Simulation summary

When an O atom (bonded to 1 In and 2 Ga; 3.15 Å from the defect) at interstitial H (charge +1; as a hydroxyl; nearest metals Ga at 2.4 Å, In at 2.7 Å, In at 2.8 Å, Ga at 3.1 Å and Ga at 3.3 Å) in amorphous In-Ga oxide (In:Ga = 1:1) is calculated with r2SCAN (remark: such values missed their lab check; a learned potential made the glass), the ¹⁷O QCC (C_Q) is 5.55 MHz and the quadrupolar asymmetry parameter η$_{Q}$ is 0.22.
We ran one-shot HSE06 on r2SCAN+rVV10 orbitals and geometries on an unsupported 6-cation-layer HfO$_{2}$ ($\bar{1}$11) slab cleaved from the monoclinic P21/c phase (bare, doped with 1 Si for Hf per 44 Å² cell, dopants in the outermost cation layer) (remark: the same calculation in r2SCAN+rVV10 missed its lab check) and found that its E$_{seg}$(Si) relative to a mid-film site (negative means segregation is preferred) is -1.224 eV per Si.
We ran transition-state theory on optB88-vdW//r2SCAN+rVV10 on tetrakis(dimethylamido)hafnium adsorbed on a full inhibitor layer of trichloro(propyl)silane (bound by Si(nPr)Cl3 + H* → SiC3H7Cl2* + HCl; 2.6 per nm²), less one molecule per cell, on amorphous Si$_{3}$N$_{4}$ with surface densities of 4.3 NH$_{2}$ and 4.3 NH per nm² (in-plane cell area 1.16 nm²) (remark: not checked against measurements; a better pose may have been missed; one patch of a glass that a learned potential made; the slab has a lower form; with estimated vibrations) and found that its log10(k$_{des}$/s⁻¹) for molecular desorption at 150 °C is 10.1, its log10(k$_{des}$/s⁻¹) for molecular desorption at 250 °C is 11.8 and its log10(k$_{des}$/s⁻¹) for molecular desorption at 350 °C is 13.0.
When bis(cyclopentadienyl)cobalt adsorbed on clean tungsten (110) surface (in-plane cell area 1.13 nm²) is calculated with transition-state theory on optB88-vdW//r2SCAN+rVV10 (remark: not checked against measurements; the adsorbed molecule has a nearly broken bond), the Arrhenius parameter E$_{a}$ of molecular desorption at 250 °C is 3.62 eV, the log10(k$_{des}$/s⁻¹) for molecular desorption at 150 °C is -23.7, the log10(k$_{des}$/s⁻¹) for molecular desorption at 250 °C is -15.5, the log10(k$_{des}$/s⁻¹) for molecular desorption at 350 °C is -9.9 and the log10(k$_{des}$/s⁻¹) for molecular desorption at 450 °C is -5.9.
When barium-doped ZrO$_{2}$ in the polar Pca2_1 phase, Ba on 3.12% of cation sites with compensating V_O on 1.56% of O sites (cell and ions relaxed to zero stress, single Zr$_{31}$BaO$_{63}$ SQS cell) is calculated with HSE06 on r2SCAN+rVV10 geometries (remark: not checked against measurements), the calculated bandgap (counting any defect levels) is 5.3 eV.
When an In atom (with a share of the trapped electrons; neighbours O at 2.12, 2.16 and 2.19 Å; nearest metal Zn at 2.78 Å; 2.99 Å from the defect) at interstitial H (charge -1; as a hydroxyl; nearest metals Zn at 2.5 Å, In at 2.6 Å, In at 2.8 Å, In at 2.9 Å and In at 2.9 Å) in amorphous InZnO_x (In/Zn = 5/1) is calculated with LAK ΔSCF on r2SCAN geometries (remark: not checked against measurements; a learned potential made the glass; it may ionize in a larger cell; metals trap two of the electrons, and in HSE06 such forms are almost never as stable as charge +1; includes a lasting rearrangement of the glass; without the cell's charged background, about 0.2 eV higher per unit of positive charge), the ΔE$_{B}$(In 3d) with respect to the pristine-film In average is -0.60 eV.
We ran r2SCAN on C on O's site next to C on O's site in HfZrO4 (space group Pc) (polar orthorhombic phase, Hf and Zr in alternate (001) planes, charge -2, on the O site with 2 Hf at 2.12 to 2.24 Å and 2 Zr at 2.15 to 2.26 Å and the O site with 2 Zr at 2.03 to 2.16 Å and 1 Hf at 2.13 Å, atom: C with 1 C at 1.52 Å, 2 Hf at 2.15 to 2.24 Å and 2 Zr at 2.16 to 2.29 Å, part of the defect) and found that its C Bader charge q (ground state) is -1.40 e.
When CH$_{3}$CH(CH$_{3}$)O_ads on rhodium (111) is calculated with rev-vdW-DF2, the d(O_ads–Rh_surf), shortest is 2.12 Å, the C–C bond length in the adsorbate is 1.52 Å and the length of the C–O bond in the adsorbed state is 1.46 Å.
We ran ωB97M-V//ωB97X-D3(BJ) on the gas-phase dissociation 1,2,4,5-C6H2F4⁺ → C6HF4⁺ (SMILES Fc1[c]c(F)c(F)cc1F) + H (parent molecule: 1,2,4,5-tetrafluorobenzene) (remark: not checked against measurements; a ground state's spin is unsure; spin-contaminated) and found that its 0 K dissociation energy is 5.30 eV.
When the reaction COOH* → CO* + OH* on Si-terminated IrSi(011) (axes b < a < c) is calculated with optB88-vdW//rev-vdW-DF2 (remark: the same calculation in rev-vdW-DF2 missed its lab check; the saddle is mainly another motion than the bond's breaking), the activation energy from the adsorbed reactant is 0.93 eV.
We ran B3LYP-D4/C-PCM with no outer waters on [Bi(H$_{3}$SiO$_{4}$)(H$_{2}$O)$_{7}$]²⁺(aq) (dodecahedral, singlet, ligand bound by 1 O, protonated at O ×3; ligand, in any protonation state: silicate) and found that its highest harmonic vibrational frequency is 3838 cm⁻¹.
When adsorbed Ni(CO) on NiSi(111) (mixed Ni/Si termination, 13.0 Si/nm² preadsorbed) (slab cell with a surface area of 1.16 nm²) is calculated with RPBE//rev-vdW-DF2 (remark: the same calculation in rev-vdW-DF2 missed its lab check on clean surfaces), the ΔE$_{f}$ [Ni(s), CH$_{4}$(g), H$_{2}$O(g), H$_{2}$(g) reference] is 1.30 eV and the coverage-induced change in adsorption energy from the clean surface (positive if weaker) is 0.69 eV.
When SiH2(NHtBu)2 adsorbed on Mo(110), with half a layer of O in threefold hollows (2×1) (coverage 0.55 per nm², intact) is calculated with r2SCAN+rVV10 (remark: at best metastable, as a reacted form is lower in r2SCAN+rVV10), the Q$_{Bader}$(adsorbate), net is 0.18 e and the work function shift upon adsorption is -0.95 eV.
When the gas-phase ion-pair formation e⁻ + GeCl2(NHMe2) → GeCl(NHMe2)⁺ + Cl⁻ + e⁻ is calculated with r2SCAN-D4//ωB97X-D3(BJ) (remark: not checked against measurements), the thermodynamic energy threshold E$_{thr}$ at 0 K is 6.75 eV.
We ran HSE06 on r2SCAN geometries on an O atom (bonded to 2 In and 1 Zn at 1.91 to 2.08 Å) in non-crystalline InGaZnO$_{4}$ (pristine structure from quench run 3) (remark: such values missed their lab check; a learned potential made the glass) and found that its ¹⁷O QCC (C_Q) is 6.13 MHz.
When an inhibitor layer of pentanenitrile (bound by BuCN → C5H8N* + ½ H2) on clean copper (111) surface (in-plane cell area 1.48 nm²) is calculated with RPBE//r2SCAN+rVV10 (remark: r2SCAN+rVV10 missed its lab check on layers' densities and losses; this layer may not form), the reaction energy per additional molecule on increasing the coverage from 0 to 0.7 nm⁻² is 1.43 eV, the reaction energy per additional molecule on increasing the coverage from 0.7 to 1.3 nm⁻² is 1.35 eV, the reaction energy per additional molecule on increasing the coverage from 1.3 to 2 nm⁻² is 1.49 eV, the reaction energy per additional molecule on increasing the coverage from 2 to 2.7 nm⁻² is 1.43 eV, the reaction energy per additional molecule on increasing the coverage from 2.7 to 3.4 nm⁻² is 1.41 eV and the reaction energy per additional molecule on increasing the coverage from 3.4 to 4 nm⁻² is 1.67 eV.